Cl trapped at a vacancy of Pd in hexagonal dipalladium silicide (P-62m, No. 189) (energetically preferred site on the Pd sublattice) was studied in r2SCAN (remark: not checked against measurements), where its log10 of the vacancies per host atom needed to trap half of the Cl (100 °C) equals -19.0, its log10 of the vacancies per host atom needed to trap half of the Cl (400 °C) equals -11.0 and its log10 of the vacancies per host atom needed to trap half of the Cl (800 °C) equals -7.3.